rhombohedral K7CaY2B15O30 in R32, No. 155
functional: r2SCAN shifted to the HSE06 gap
n(0): 1.53
high-frequency dielectric constant ε∞: 2.35
refractive index at 589 nm: 1.54
long-wavelength birefringence: 0.004
Δn at 589 nm: 0.004
V-number: 70

rhombohedral K3La3PtO8 (potassium lanthanum platinum oxide) in R-3m, No. 166
functional: r2SCAN shifted to the HSE06 gap
n(0): 1.91
high-frequency dielectric constant ε∞: 3.64
refractive index at 589 nm: 1.96
long-wavelength birefringence: 0.159
Δn at 589 nm: 0.179
V-number: 25

monoclinic Sr2SiS8O28 in P2_1/c, No. 14
functional: r2SCAN shifted to the HSE06 gap
n(0): 1.56
high-frequency dielectric constant ε∞: 2.44
refractive index at 589 nm: 1.57
long-wavelength birefringence: 0.004
Δn at 589 nm: 0.004
V-number: 78

triclinic C12H11IN2O in P-1, No. 2
functional: r2SCAN+rVV10 shifted to the HSE06 gap
n(0): 1.82
high-frequency dielectric constant ε∞: 3.32
refractive index at 589 nm: 1.87
long-wavelength birefringence: 0.264
Δn at 589 nm: 0.298
V-number: 21

monoclinic CoSI in C2/m, No. 12
functional: r2SCAN+rVV10 shifted to the HSE06 gap
n(0): 3.25
high-frequency dielectric constant ε∞: 10.5
refractive index at 589 nm: 4.42
long-wavelength birefringence: 0.771
Δn at 589 nm: 1.676
photon energy at which the direct absorption coefficient reaches 1 μm⁻¹: 1.70 eV

tetragonal Rb5Te3 (rubidium telluride) in I4/m, No. 87
functional: r2SCAN+rVV10 shifted to the HSE06 gap
n(0): 2.05
high-frequency dielectric constant ε∞: 4.22
refractive index at 589 nm: 2.18
long-wavelength birefringence: 0.189
Δn at 589 nm: 0.268
photon energy at which the direct absorption coefficient reaches 1 μm⁻¹: 3.11 eV

Na2LaBiS4 in P2/m
functional: r2SCAN+rVV10 shifted to the HSE06 gap
n(0): 2.55
high-frequency dielectric constant ε∞: 6.48
refractive index at 589 nm: 2.75
long-wavelength birefringence: 0.185
Δn at 589 nm: 0.251
photon energy at which the direct absorption coefficient reaches 1 μm⁻¹: 2.97 eV

monoclinic C17H13NO4Ti in P2_1, No. 4
functional: r2SCAN+rVV10 shifted to the HSE06 gap
n(0): 1.90
high-frequency dielectric constant ε∞: 3.61
refractive index at 589 nm: 1.97
long-wavelength birefringence: 0.067
Δn at 589 nm: 0.056
V-number: 15

monoclinic LiSn2IBr4 in C2/m, No. 12
functional: r2SCAN+rVV10 shifted to the HSE06 gap
n(0): 2.47
high-frequency dielectric constant ε∞: 6.11
refractive index at 589 nm: 2.69
long-wavelength birefringence: 0.310
Δn at 589 nm: 0.449
V-number: 8.1

monoclinic CoScCl6 (cobalt scandium chloride) in C2, No. 5
functional: r2SCAN+U+rVV10 shifted to the HSE06 gap
n(0): 2.01
high-frequency dielectric constant ε∞: 4.02
refractive index at 589 nm: 2.09
long-wavelength birefringence: 0.073
Δn at 589 nm: 0.089
V-number: 14

trigonal K3Tl(SO4)2 in P-3m1, No. 164
functional: r2SCAN shifted to the HSE06 gap
n(0): 1.62
high-frequency dielectric constant ε∞: 2.62
refractive index at 589 nm: 1.64
long-wavelength birefringence: 0.023
Δn at 589 nm: 0.024
V-number: 46

cubic Cs2LiScCl6 (cesium lithium scandium chloride) in Fm-3m, No. 225
functional: r2SCAN+rVV10 shifted to the HSE06 gap
n(0): 1.76
high-frequency dielectric constant ε∞: 3.09
refractive index at 589 nm: 1.79
V-number: 38
photon energy at which the direct absorption coefficient reaches 1 μm⁻¹: 5.49 eV
calculated energy difference ΔE (absorption onset minus band gap): 0.11 eV

monoclinic Tl3Pb2US6 (thallium lead uranium sulfide) in C2/m, No. 12
functional: r2SCAN+rVV10 shifted to the HSE06 gap
n(0): 2.83
high-frequency dielectric constant ε∞: 8.01
refractive index at 589 nm: 3.10
long-wavelength birefringence: 0.042
Δn at 589 nm: 0.070
photon energy at which the direct absorption coefficient reaches 1 μm⁻¹: 2.74 eV

orthorhombic Rb2KLiTe2 (rubidium potassium lithium telluride) in Ibam, No. 72
functional: r2SCAN+rVV10 shifted to the HSE06 gap
n(0): 2.02
high-frequency dielectric constant ε∞: 4.07
refractive index at 589 nm: 2.15
long-wavelength birefringence: 0.020
Δn at 589 nm: 0.033
V-number: 9.3

Li2MnSiSe4 in Pmn21
functional: r2SCAN shifted to the HSE06 gap
n(0): 2.20
high-frequency dielectric constant ε∞: 4.86
refractive index at 589 nm: 2.30
long-wavelength birefringence: 0.035
Δn at 589 nm: 0.049
V-number: 16

Y3NbO7 in C2221
functional: r2SCAN shifted to the HSE06 gap
n(0): 2.03
high-frequency dielectric constant ε∞: 4.13
refractive index at 589 nm: 2.07
long-wavelength birefringence: 0.064
Δn at 589 nm: 0.071
V-number: 34